Computed values

[r²SCAN] Sc5SiTe4 (space group I4/m): atomic volume = 24.7 Å³/atom
[r²SCAN] FeNiAs4 (space group P2/m): atomic volume = 15.7 Å³/atom
[r²SCAN] B3Fe10Ga (space group Fm-3m, #225): atomic volume = 10.8 Å³/atom
[r2SCAN+rVV10] BiSbTe3 (space group P2/m, #10): atomic volume = 34.0 Å³/atom